Relaxed structures from a DFT study of Be on Al's site next to Li on Al's site in AlN (P63mc)

They can include metastable forms and reference structures, such as a clean host or a free molecule. Learned potentials proposed many of the starting structures, and made any amorphous part.

A periodic cell (Al148BeLiN150, net moment 3 μB), relaxed in r2SCAN:
300
Lattice="15.5355 0 0 -7.7677 13.4541 0 0 0 14.9367" pbc="T T T"
Al -0.002 1.795 0.002
Al 3.107 1.795 0.002
Al 6.215 1.793 0.001
Al 9.322 1.795 -0.001
Al 12.427 1.796 0
Al 1.553 4.485 0.002
Al 4.661 4.484 0.002
Al -0.001 7.174 0.001
Al 3.107 7.175 0.004
Al -1.553 9.865 -0.001
Al 1.553 9.866 0.003
Al 4.66 9.867 0.003
Al 7.771 9.864 0
Al -6.216 12.559 0
Al -3.105 12.557 0.001
Al 0.001 12.557 0.003
Al 3.107 12.558 0.003
Al 6.212 12.558 0.003
N -0.001 1.794 1.902
N 3.107 1.794 1.902
N 6.214 1.792 1.901
N 9.321 1.794 1.9
N 12.428 1.794 1.901
N -1.556 4.485 1.899
N 1.553 4.485 1.902
N 4.661 4.484 1.901
N 7.769 4.482 1.895
N 10.875 4.48 1.884
N -3.103 7.173 1.882
N -0.001 7.174 1.901
N 3.108 7.175 1.904
N 6.216 7.174 1.899
N 9.322 7.173 1.893
N -4.662 9.861 1.906
N -1.554 9.864 1.9
N 1.554 9.865 1.904
N 4.663 9.865 1.904
N 7.773 9.862 1.905
N -6.216 12.558 1.9
N -3.106 12.556 1.9
N 0 12.556 1.903
N 3.108 12.556 1.903
N 6.215 12.556 1.904
Al 1.552 0.899 2.491
Al 4.661 0.897 2.489
Al 7.77 0.897 2.491
Al 10.875 0.898 2.492
Al 13.98 0.898 2.492
Al -0.003 3.589 2.49
Al 3.106 3.588 2.491
Al 6.215 3.587 2.487
Al 9.326 3.589 2.49
Al 12.425 3.59 2.492
Al -1.557 6.278 2.494
Al 1.552 6.278 2.492
Al 4.662 6.278 2.492
Al 7.77 6.273 2.482
Al 10.884 6.271 2.469
Al -3.103 8.957 2.485
Al 0 8.967 2.491
Al 3.108 8.968 2.493
Al 6.216 8.967 2.49
Al 9.322 8.958 2.492
Al -4.661 11.662 2.48
Al -1.553 11.658 2.491
Al 1.554 11.66 2.492
Al 4.661 11.66 2.494
Al 7.768 11.659 2.49
N 10.89 6.269 4.349
N 1.552 0.898 4.391
N 4.659 0.896 4.389
N 7.769 0.896 4.392
N 10.875 0.897 4.391
N 13.98 0.898 4.392
N -0.001 3.589 4.389
N 3.106 3.588 4.391
N 6.212 3.585 4.386
N 9.326 3.592 4.389
N 12.424 3.592 4.391
N -1.559 6.279 4.393
N 1.553 6.28 4.393
N 4.664 6.279 4.393
N 7.77 6.272 4.381
N 9.327 8.948 4.416
N -3.104 8.953 4.385
N 0 8.968 4.392
N 3.109 8.969 4.393
N 6.219 8.965 4.392
N -4.663 11.664 4.379
N -1.556 11.655 4.393
N 1.554 11.659 4.393
N 4.663 11.658 4.394
N 7.772 11.657 4.391
Al -4.653 9.864 4.936
Al -0.003 1.797 4.98
Al 3.106 1.795 4.979
Al 6.214 1.792 4.977
Al 9.324 1.8 4.983
Al 12.425 1.802 4.982
Al -1.557 4.486 4.982
Al 1.551 4.485 4.98
Al 4.661 4.483 4.979
Al 7.769 4.477 4.976
Al 10.875 4.505 5.007
Al 9.35 7.134 4.957
Al -3.125 7.154 5.021
Al -0.007 7.172 4.984
Al 3.107 7.174 4.981
Al 6.223 7.17 4.981
Al -1.558 9.858 4.978
Al 1.553 9.865 4.979
Al 4.664 9.864 4.983
Al 7.776 9.861 4.987
Al -6.215 12.56 4.979
Al -3.107 12.557 4.975
Al 0 12.556 4.981
Al 3.108 12.559 4.982
Al 6.215 12.558 4.983
N 9.415 6.892 6.848
N -4.5 9.961 6.827
N -0.002 1.799 6.88
N 3.106 1.797 6.881
N 6.212 1.79 6.877
N 9.321 1.803 6.882
N 12.421 1.812 6.881
N -1.55 4.482 6.879
N 1.553 4.485 6.88
N 4.658 4.483 6.88
N 7.753 4.462 6.874
N 10.867 4.533 6.893
N -3.146 7.137 6.907
N -0.008 7.171 6.883
N 3.108 7.173 6.882
N 6.229 7.167 6.884
N -1.559 9.859 6.881
N 1.55 9.866 6.88
N 4.655 9.863 6.884
N 7.682 9.92 6.868
N -6.216 12.568 6.881
N -3.103 12.568 6.877
N -0.003 12.556 6.881
N 3.107 12.559 6.882
N 6.209 12.572 6.883
Li 9.362 8.86 7.381
Al 1.549 0.909 7.472
Al 4.66 0.907 7.472
Al 7.771 0.901 7.468
Al 10.873 0.906 7.469
Al 13.975 0.915 7.472
Al -0.004 3.593 7.47
Al 3.103 3.591 7.47
Al 6.205 3.579 7.471
Al 9.336 3.615 7.468
Al 12.414 3.625 7.471
Al 7.759 6.236 7.486
Al -1.583 6.273 7.47
Al 1.548 6.277 7.47
Al 4.662 6.275 7.47
Be 10.943 6.265 7.535
Al -3.089 8.896 7.495
Al 0.001 8.958 7.473
Al 3.102 8.965 7.473
Al 6.21 8.955 7.487
Al -4.665 11.709 7.49
Al -1.557 11.656 7.471
Al 1.553 11.662 7.47
Al 4.661 11.662 7.471
Al 7.769 11.677 7.484
N 10.89 6.272 9.327
N 1.552 0.9 9.372
N 4.659 0.899 9.371
N 7.766 0.896 9.369
N 10.874 0.897 9.369
N 13.98 0.902 9.371
N 0.002 3.588 9.37
N 3.106 3.589 9.37
N 6.209 3.585 9.37
N 9.317 3.587 9.369
N 12.432 3.587 9.369
N -1.547 6.276 9.373
N 1.555 6.279 9.37
N 4.661 6.278 9.37
N 7.759 6.27 9.371
N -3.099 8.968 9.38
N 0.002 8.969 9.37
N 3.104 8.969 9.371
N 6.203 8.966 9.379
N -4.661 11.673 9.376
N -1.555 11.66 9.371
N 1.553 11.66 9.37
N 4.66 11.661 9.372
N 7.764 11.673 9.379
N 9.319 8.972 9.505
Al 10.878 4.503 9.925
Al 9.349 7.122 9.913
Al -3.121 7.156 9.936
Al -0.003 1.798 9.961
Al 3.106 1.797 9.961
Al 6.215 1.793 9.961
Al 9.322 1.797 9.954
Al 12.425 1.8 9.956
Al -1.554 4.486 9.956
Al 1.552 4.486 9.96
Al 4.659 4.484 9.96
Al 7.767 4.474 9.96
Al -0.002 7.172 9.958
Al 3.106 7.174 9.96
Al 6.214 7.173 9.965
Al -4.631 9.883 9.956
Al -1.548 9.865 9.962
Al 1.552 9.867 9.961
Al 4.652 9.868 9.963
Al 7.74 9.883 9.954
Al -6.218 12.565 9.97
Al -3.101 12.564 9.965
Al 0 12.558 9.958
Al 3.105 12.56 9.959
Al 6.207 12.567 9.962
N 10.874 4.484 11.844
N 9.322 7.175 11.839
N -0.001 1.794 11.861
N 3.107 1.795 11.861
N 6.214 1.793 11.86
N 9.32 1.792 11.856
N 12.427 1.793 11.857
N -1.552 4.483 11.857
N 1.554 4.485 11.86
N 4.66 4.485 11.86
N 7.765 4.483 11.857
N -3.104 7.175 11.85
N 0.003 7.177 11.859
N 3.107 7.176 11.861
N 6.212 7.176 11.862
N -4.658 9.871 11.859
N -1.551 9.868 11.86
N 1.553 9.867 11.861
N 4.657 9.868 11.862
N 7.761 9.871 11.862
N -6.215 12.56 11.866
N -3.107 12.559 11.863
N 0 12.557 11.859
N 3.106 12.557 11.859
N 6.211 12.56 11.862
Al 7.769 0.897 12.448
Al 10.874 0.898 12.447
Al 13.979 0.901 12.45
Al -0.001 3.589 12.449
Al 3.106 3.589 12.45
Al 6.213 3.587 12.449
Al 9.325 3.588 12.437
Al 12.426 3.59 12.438
Al -1.553 6.278 12.439
Al 1.553 6.279 12.449
Al 7.767 6.277 12.438
Al 10.881 6.275 12.429
Al -3.102 8.963 12.441
Al 0.001 8.968 12.45
Al 6.209 8.969 12.45
Al 9.32 8.968 12.43
Al 1.553 11.661 12.45
Al 1.552 0.901 12.452
Al 4.661 0.899 12.451
Al 4.659 6.278 12.45
Al 3.105 8.969 12.451
Al -4.661 11.665 12.453
Al -1.552 11.66 12.45
Al 4.658 11.662 12.451
Al 7.764 11.666 12.452
N 4.66 0.897 14.35
N 7.768 0.896 14.348
N 10.875 0.896 14.348
N 13.981 0.897 14.35
N 0 3.588 14.349
N 3.107 3.588 14.35
N 6.213 3.587 14.348
N 9.321 3.586 14.339
N 12.429 3.587 14.34
N -1.551 6.277 14.34
N 1.554 6.279 14.35
N 4.66 6.278 14.35
N 7.769 6.279 14.341
N 10.873 6.278 14.334
N -3.108 8.971 14.342
N 0 8.969 14.35
N 9.321 8.969 14.337
N -1.553 11.66 14.35
N 1.553 0.898 14.35
N 3.107 8.969 14.351
N 6.215 8.97 14.35
N -4.661 11.659 14.352
N 1.554 11.66 14.35
N 4.66 11.66 14.351
N 7.767 11.659 14.351
Al -1.556 4.485 14.935
Al 7.77 4.482 14.931
Al 10.875 4.482 14.925
Al -3.105 7.173 14.923
Al 6.215 7.174 14.934
Al 9.323 7.175 14.928
Al -4.662 9.862 14.935

A periodic cell (Al148BeLiN150, charge -1, net moment 2 μB), relaxed in r2SCAN:
300
Lattice="15.5355 0 0 -7.7677 13.4541 0 0 0 14.9367" pbc="T T T"
Al -0.004 1.795 0.003
Al 3.114 1.784 0
Al 9.344 1.788 0.016
Al 12.434 1.796 0.003
Al -1.553 4.487 0.002
Al 1.557 4.485 0.002
Al 7.762 4.49 0
Al 10.873 4.484 0.001
Al -3.103 7.18 0.002
Al -0.001 7.18 0.002
Al 3.098 7.187 0.002
Al 9.326 7.182 0.003
Al -4.655 9.864 0.002
Al -1.54 9.897 0
Al 1.527 9.898 0
Al 4.651 9.872 0
Al 7.768 9.868 0
Al -3.072 12.553 -0.001
Al 6.207 12.557 0
Be -0.029 12.501 0.053
N -0.007 1.796 1.905
N 3.09 1.798 1.907
N 9.33 1.799 1.904
N 12.43 1.796 1.903
N -1.555 4.485 1.904
N 1.55 4.486 1.905
N 4.65 4.496 1.906
N 7.779 4.499 1.908
N 10.875 4.485 1.903
N -3.108 7.172 1.903
N -0.002 7.172 1.903
N 3.101 7.18 1.904
N 6.213 7.178 1.903
N 9.325 7.179 1.906
N -4.663 9.859 1.905
N -1.556 9.856 1.905
N 1.55 9.861 1.902
N 4.658 9.868 1.902
N 7.766 9.866 1.903
N -3.116 12.542 1.909
N -0.003 12.539 1.86
N -6.218 12.556 1.903
N 3.106 12.561 1.902
N 6.212 12.558 1.902
N 6.212 1.794 2.082
Al 7.799 0.842 2.445
Al 1.546 0.896 2.488
Al 4.624 0.871 2.469
Al 10.879 0.894 2.489
Al 13.98 0.896 2.492
Al -0.001 3.589 2.491
Al 3.105 3.588 2.488
Al 6.215 3.628 2.472
Al 9.319 3.59 2.491
Al 12.428 3.589 2.491
Al -1.554 6.279 2.491
Al 1.551 6.28 2.49
Al 4.655 6.286 2.487
Al 7.77 6.287 2.49
Al 10.875 6.279 2.491
Al -3.105 8.969 2.488
Al -0.003 8.97 2.486
Al 3.101 8.974 2.487
Al 6.211 8.972 2.488
Al 9.321 8.971 2.492
Al -4.662 11.653 2.485
Al -1.538 11.665 2.455
Al 1.53 11.666 2.453
Al 4.654 11.662 2.485
Al 7.766 11.661 2.488
N 1.548 0.896 4.392
N 4.651 0.894 4.385
N 7.769 0.894 4.372
N 10.876 0.898 4.389
N 13.98 0.897 4.393
N -0.002 3.588 4.393
N 3.104 3.589 4.392
N 6.213 3.597 4.387
N 9.322 3.59 4.392
N 12.428 3.588 4.392
N -1.555 6.277 4.393
N 1.552 6.278 4.392
N 4.659 6.282 4.391
N 7.767 6.283 4.393
N 10.874 6.278 4.393
N -3.111 8.966 4.391
N -0.001 8.966 4.389
N 3.107 8.97 4.389
N 6.212 8.971 4.391
N 9.318 8.969 4.394
N -4.667 11.656 4.39
N -1.556 11.656 4.378
N 1.553 11.659 4.376
N 4.66 11.66 4.388
N 7.765 11.66 4.391
Al -0.002 1.793 4.981
Al 3.103 1.794 4.975
Al 6.212 1.792 4.952
Al 9.319 1.794 4.969
Al 12.427 1.793 4.98
Al -1.554 4.485 4.981
Al 1.552 4.485 4.98
Al 4.656 4.488 4.976
Al 7.769 4.488 4.977
Al 10.875 4.485 4.98
Al -3.108 7.176 4.98
Al -0.001 7.177 4.98
Al 3.105 7.178 4.979
Al 6.212 7.178 4.979
Al 9.321 7.177 4.981
Al -4.662 9.865 4.979
Al -1.555 9.867 4.968
Al 1.551 9.869 4.968
Al 4.658 9.867 4.978
Al 7.765 9.867 4.98
Al -3.106 12.55 4.965
Al -0.004 12.55 4.958
Al -6.216 12.555 4.978
Al 3.101 12.554 4.968
Al 6.211 12.556 4.979
N -0.001 1.793 6.881
N 3.107 1.793 6.877
N 6.213 1.794 6.861
N 9.319 1.793 6.871
N 12.428 1.794 6.88
N -1.554 4.484 6.882
N 1.553 4.484 6.881
N 4.661 4.484 6.878
N 7.766 4.485 6.878
N 10.875 4.484 6.88
N -3.108 7.174 6.881
N -0.001 7.175 6.881
N 3.107 7.175 6.88
N 6.213 7.176 6.88
N 9.321 7.175 6.882
N -4.661 9.866 6.88
N -1.555 9.864 6.871
N 1.553 9.865 6.871
N 4.66 9.866 6.879
N 7.766 9.866 6.881
N -6.216 12.556 6.88
N -3.109 12.557 6.869
N -0.001 12.558 6.865
N 3.107 12.557 6.871
N 6.213 12.556 6.88
Al 1.555 0.896 7.47
Al 4.664 0.896 7.464
Al 7.763 0.896 7.459
Al 10.872 0.894 7.464
Al 13.981 0.896 7.47
Al 0 3.587 7.471
Al 3.108 3.586 7.469
Al 6.213 3.582 7.467
Al 9.32 3.586 7.466
Al 12.427 3.587 7.471
Al -1.554 6.279 7.471
Al 1.553 6.279 7.471
Al 4.66 6.278 7.471
Al 7.766 6.278 7.47
Al 10.874 6.278 7.471
Al -3.106 8.971 7.469
Al -0.001 8.972 7.466
Al 3.104 8.971 7.468
Al 6.212 8.97 7.471
Al 9.321 8.97 7.471
Al -4.659 11.661 7.468
Al -1.556 11.659 7.455
Al 1.552 11.66 7.457
Al 4.658 11.661 7.468
Al 7.768 11.66 7.472
N -1.556 11.657 9.35
N 1.556 0.896 9.369
N 4.666 0.896 9.366
N 7.765 0.897 9.359
N 10.874 0.895 9.364
N 13.983 0.896 9.37
N 0.001 3.587 9.37
N 3.109 3.586 9.367
N 6.215 3.581 9.368
N 9.321 3.586 9.364
N 12.428 3.587 9.37
N -1.553 6.278 9.37
N 1.554 6.278 9.37
N 4.661 6.277 9.37
N 7.767 6.277 9.369
N 10.875 6.278 9.371
N -3.106 8.97 9.368
N -0.001 8.971 9.367
N 3.106 8.97 9.369
N 6.213 8.969 9.371
N 9.321 8.97 9.37
N -4.658 11.661 9.367
N 1.555 11.658 9.352
N 4.659 11.661 9.369
N 7.768 11.661 9.372
Al -0.003 12.549 9.942
Al 0.003 1.792 9.961
Al 3.113 1.791 9.964
Al 6.216 1.789 9.977
Al 9.319 1.79 9.954
Al 12.427 1.792 9.958
Al -1.553 4.484 9.961
Al 1.557 4.483 9.962
Al 4.664 4.48 9.965
Al 7.766 4.481 9.962
Al 10.873 4.483 9.961
Al -3.107 7.178 9.962
Al 0.001 7.178 9.96
Al 3.107 7.176 9.963
Al 6.214 7.173 9.964
Al 9.32 7.175 9.962
Al -4.658 9.868 9.962
Al -1.553 9.872 9.965
Al 1.551 9.871 9.963
Al 4.658 9.867 9.962
Al 7.768 9.866 9.963
Al -6.21 12.557 9.965
Al -3.099 12.555 9.967
Al 3.1 12.554 9.962
Al 6.213 12.556 9.962
N -0.001 12.542 11.819
N 0.001 1.793 11.859
N 3.11 1.794 11.856
N 6.224 1.785 11.885
N 9.322 1.79 11.851
N 12.429 1.794 11.856
N -1.553 4.484 11.86
N 1.555 4.484 11.861
N 4.662 4.482 11.859
N 7.774 4.484 11.854
N 10.874 4.483 11.861
N -3.107 7.176 11.86
N 0 7.176 11.858
N 3.107 7.178 11.861
N 6.214 7.174 11.863
N 9.322 7.176 11.859
N -4.659 9.865 11.859
N -1.552 9.87 11.861
N 1.551 9.872 11.86
N 4.659 9.867 11.86
N 7.767 9.866 11.861
N -3.095 12.549 11.858
N -6.21 12.556 11.863
N 3.099 12.556 11.859
N 6.212 12.556 11.861
Al 7.773 0.858 12.435
Al 10.873 0.895 12.448
Al 13.983 0.897 12.449
Al 12.428 3.587 12.449
Al -1.552 6.28 12.45
Al 1.56 0.897 12.457
Al 4.663 0.885 12.49
Al 0.002 3.587 12.451
Al 3.113 3.583 12.456
Al 6.221 3.585 12.49
Al 9.317 3.58 12.45
Al 1.554 6.279 12.451
Al 4.66 6.274 12.457
Al 7.769 6.275 12.456
Al 10.875 6.279 12.45
Al -3.102 8.975 12.454
Al -0.001 8.974 12.453
Al 3.1 8.975 12.453
Al 6.212 8.97 12.453
Al 9.324 8.971 12.452
Al -4.647 11.662 12.461
Al -1.533 11.67 12.496
Al 1.529 11.671 12.481
Al 4.651 11.662 12.454
Al 7.77 11.661 12.453
N 7.962 0.674 14.32
N 4.561 0.83 14.341
N 10.892 0.901 14.345
N 13.98 0.898 14.349
N 12.43 3.59 14.35
N 6.228 3.692 14.344
N -1.553 6.278 14.349
N -0.002 8.963 14.349
N 1.533 0.899 14.353
N -0.002 3.59 14.351
N 3.103 3.59 14.354
N 9.322 3.579 14.352
N 1.549 6.28 14.35
N 4.647 6.296 14.354
N 7.782 6.298 14.353
N 10.878 6.279 14.351
N -3.101 8.969 14.352
N 3.093 8.983 14.351
N 6.21 8.974 14.352
N 9.322 8.971 14.35
N -4.66 11.641 14.356
N -1.509 11.674 14.377
N 1.515 11.685 14.363
N 4.649 11.667 14.352
N 7.765 11.662 14.352
Li 6.167 1.796 14.789
Al 4.673 4.48 14.935
Al 6.213 7.174 14.935
Al -6.203 12.557 14.934
Al 3.067 12.558 14.935

A periodic cell (Al148BeLiN150, charge -2, net moment 1 μB), relaxed in r2SCAN:
300
Lattice="15.5355 0 0 -7.7677 13.4541 0 0 0 14.9367" pbc="T T T"
Al -0.003 1.795 0.005
Li 6.104 1.834 0.049
Al 9.329 1.785 0.028
Al 12.428 1.795 0.006
Al -1.555 4.487 0.004
Al 1.56 4.482 0.002
Al 7.744 4.477 0
Al 10.865 4.481 0.003
Al -3.105 7.181 0.003
Al -0.002 7.181 0.004
Al 3.099 7.185 0.004
Al 9.323 7.18 0.006
Al -4.654 9.869 0.004
Al -1.541 9.905 0.002
Al 1.529 9.9 0.003
Al 4.65 9.872 0.001
Al 7.768 9.868 0.002
Al 3.063 12.559 0.001
Al 6.207 12.558 0.002
Be -0.024 12.512 0.058
N -0.005 1.795 1.907
N 3.099 1.796 1.906
N 9.33 1.797 1.913
N 12.43 1.795 1.906
N -1.555 4.485 1.906
N 1.551 4.486 1.905
N 4.657 4.491 1.905
N 7.776 4.495 1.908
N 10.874 4.485 1.905
N -3.108 7.173 1.905
N -0.002 7.173 1.905
N 3.103 7.179 1.906
N 6.214 7.179 1.903
N 9.324 7.179 1.908
N -4.663 9.861 1.907
N -1.555 9.858 1.906
N 1.552 9.862 1.905
N 4.659 9.867 1.903
N 7.767 9.867 1.904
N -3.113 12.549 1.909
N 0 12.546 1.865
N -6.217 12.556 1.903
N 3.109 12.56 1.905
N 6.213 12.558 1.904
N 6.225 1.791 2.039
Al 1.56 0.899 2.485
Al 4.684 0.903 2.466
Al 7.747 0.873 2.454
Al 10.87 0.895 2.492
Al 13.981 0.897 2.492
Al 0.001 3.588 2.49
Al 3.115 3.583 2.482
Al 6.219 3.563 2.471
Al 9.311 3.585 2.491
Al 12.425 3.588 2.492
Al -1.554 6.28 2.491
Al 1.554 6.278 2.489
Al 4.66 6.274 2.485
Al 7.767 6.276 2.488
Al 10.873 6.278 2.491
Al -3.104 8.973 2.487
Al -0.002 8.973 2.486
Al 3.101 8.973 2.487
Al 6.212 8.969 2.488
Al 9.322 8.971 2.492
Al -4.652 11.664 2.482
Al -1.536 11.677 2.452
Al 1.525 11.675 2.456
Al 4.653 11.663 2.486
Al 7.769 11.662 2.487
N 1.546 0.896 4.391
N 4.64 0.887 4.397
N 7.791 0.882 4.395
N 10.882 0.897 4.393
N 13.981 0.896 4.394
N -0.002 3.588 4.393
N 3.104 3.589 4.391
N 6.215 3.612 4.4
N 9.323 3.589 4.395
N 12.429 3.588 4.394
N -1.555 6.278 4.394
N 1.552 6.279 4.393
N 4.658 6.285 4.391
N 7.769 6.286 4.393
N 10.875 6.278 4.394
N -3.11 8.966 4.392
N 0 8.965 4.39
N 3.108 8.969 4.391
N 6.213 8.971 4.392
N 9.319 8.97 4.394
N -4.668 11.654 4.39
N -1.554 11.656 4.38
N 1.558 11.654 4.38
N 4.662 11.659 4.39
N 7.765 11.66 4.391
Al 6.217 1.79 4.911
Al 0 1.793 4.979
Al 3.108 1.79 4.971
Al 9.318 1.788 4.971
Al 12.427 1.793 4.981
Al -1.554 4.485 4.981
Al 1.556 4.483 4.977
Al 4.663 4.486 4.973
Al 7.764 4.486 4.975
Al 10.872 4.483 4.98
Al -3.108 7.177 4.98
Al 0 7.177 4.979
Al 3.107 7.177 4.977
Al 6.213 7.175 4.977
Al 9.32 7.176 4.98
Al -4.661 9.867 4.977
Al -1.554 9.871 4.966
Al 1.552 9.869 4.968
Al 4.659 9.867 4.977
Al 7.766 9.867 4.979
Al -6.213 12.557 4.975
Al -3.106 12.556 4.962
Al 0.002 12.554 4.961
Al 3.102 12.554 4.969
Al 6.213 12.556 4.979
N 6.214 1.794 6.846
N -0.002 1.794 6.881
N 3.102 1.795 6.876
N 9.326 1.795 6.876
N 12.429 1.794 6.882
N -1.554 4.485 6.882
N 1.55 4.486 6.878
N 4.657 4.488 6.877
N 7.771 4.488 6.879
N 10.877 4.486 6.881
N -3.108 7.175 6.882
N -0.001 7.175 6.881
N 3.105 7.176 6.88
N 6.213 7.177 6.879
N 9.322 7.177 6.882
N -4.662 9.865 6.88
N -1.555 9.861 6.871
N 1.553 9.863 6.873
N 4.66 9.866 6.881
N 7.766 9.867 6.882
N -6.216 12.556 6.878
N -3.109 12.552 6.869
N 0.001 12.551 6.87
N 3.108 12.556 6.873
N 6.214 12.556 6.882
Al 4.667 0.898 7.448
Al 7.76 0.897 7.445
Al 1.556 0.897 7.467
Al 10.872 0.895 7.466
Al 13.982 0.897 7.471
Al 0.001 3.587 7.47
Al 3.107 3.587 7.464
Al 6.213 3.579 7.451
Al 9.32 3.586 7.465
Al 12.427 3.587 7.471
Al -1.554 6.279 7.471
Al 1.553 6.278 7.469
Al 4.66 6.277 7.468
Al 7.766 6.277 7.469
Al 10.874 6.278 7.472
Al -3.106 8.971 7.469
Al -0.001 8.972 7.466
Al 3.104 8.97 7.469
Al 6.213 8.969 7.471
Al 9.322 8.97 7.471
Al -4.658 11.662 7.466
Al -1.555 11.659 7.454
Al 1.552 11.659 7.459
Al 4.657 11.661 7.47
Al 7.769 11.661 7.472
N 7.765 0.896 9.349
N -1.556 11.655 9.348
N 1.552 0.895 9.365
N 4.663 0.896 9.352
N 10.875 0.894 9.366
N 13.981 0.896 9.371
N -0.001 3.588 9.37
N 3.104 3.589 9.36
N 6.213 3.584 9.355
N 9.322 3.587 9.363
N 12.427 3.588 9.371
N -1.554 6.279 9.371
N 1.553 6.279 9.369
N 4.66 6.28 9.366
N 7.766 6.28 9.367
N 10.874 6.278 9.371
N -3.107 8.97 9.369
N -0.001 8.971 9.367
N 3.105 8.97 9.369
N 6.213 8.97 9.372
N 9.321 8.97 9.371
N -4.661 11.66 9.365
N 1.556 11.657 9.354
N 4.659 11.661 9.371
N 7.767 11.661 9.372
Al -0.004 12.553 9.94
Al 0.003 1.792 9.962
Al 3.113 1.792 9.956
Al 6.214 1.79 9.965
Al 9.313 1.79 9.953
Al 12.425 1.792 9.961
Al -1.554 4.484 9.963
Al 1.557 4.483 9.962
Al 4.663 4.48 9.957
Al 7.763 4.479 9.957
Al 10.87 4.482 9.963
Al -3.108 7.178 9.963
Al 0 7.179 9.962
Al 3.108 7.176 9.963
Al 6.213 7.172 9.964
Al 9.318 7.175 9.963
Al -4.659 9.87 9.964
Al -1.554 9.875 9.966
Al 1.551 9.872 9.965
Al 4.658 9.867 9.964
Al 7.768 9.866 9.964
Al -6.209 12.558 9.965
Al -3.099 12.558 9.961
Al 3.098 12.555 9.965
Al 6.212 12.556 9.964
N 3.104 1.798 11.841
N 9.316 1.789 11.848
N 4.656 4.485 11.844
N 7.773 4.485 11.844
N -3.096 12.548 11.846
N -0.003 12.545 11.817
N -0.002 1.794 11.859
N 6.219 1.788 11.862
N 12.426 1.793 11.859
N -1.555 4.485 11.861
N 1.551 4.486 11.859
N 10.872 4.482 11.862
N -3.108 7.177 11.862
N -0.001 7.176 11.859
N 3.105 7.179 11.86
N 6.213 7.175 11.862
N 9.321 7.176 11.86
N -4.66 9.866 11.859
N -1.552 9.87 11.862
N 1.55 9.872 11.861
N 4.658 9.868 11.862
N 7.767 9.867 11.862
N -6.211 12.557 11.863
N 3.098 12.557 11.862
N 6.211 12.556 11.863
Al 7.756 0.866 12.443
Al 1.564 0.901 12.458
Al 4.661 0.892 12.493
Al 10.865 0.897 12.453
Al 13.981 0.898 12.452
Al 0.002 3.587 12.452
Al 3.114 3.582 12.452
Al 6.215 3.582 12.491
Al 9.309 3.579 12.452
Al 12.425 3.587 12.453
Al -1.554 6.281 12.452
Al 1.554 6.279 12.453
Al 4.659 6.269 12.458
Al 7.766 6.268 12.459
Al 10.872 6.278 12.453
Al -3.102 8.978 12.457
Al -0.003 8.976 12.456
Al 3.098 8.975 12.456
Al 6.211 8.968 12.455
Al 9.324 8.971 12.454
Al -4.643 11.668 12.464
Al -1.536 11.676 12.496
Al 1.525 11.675 12.486
Al 4.649 11.663 12.457
Al 7.771 11.663 12.455
N 7.967 0.667 14.314
N 4.557 0.835 14.315
N 10.888 0.902 14.348
N 3.101 3.591 14.348
N 6.222 3.7 14.318
N 1.528 0.901 14.352
N 13.977 0.899 14.351
N -0.005 3.591 14.352
N 9.319 3.577 14.352
N 12.428 3.59 14.352
N -1.555 6.278 14.351
N 1.547 6.28 14.351
N 4.644 6.299 14.353
N 7.783 6.298 14.354
N 10.877 6.278 14.352
N -3.101 8.969 14.354
N -0.003 8.964 14.351
N 3.093 8.982 14.353
N 6.21 8.974 14.353
N 9.323 8.971 14.353
N -4.659 11.642 14.356
N -1.51 11.676 14.375
N 1.518 11.679 14.365
N 4.649 11.667 14.354
N 7.765 11.662 14.353
Al 3.128 1.777 14.931
Al 4.683 4.472 14.931
Al 6.212 7.169 14.934
Al -6.198 12.561 14.934
Al -3.066 12.579 14.933
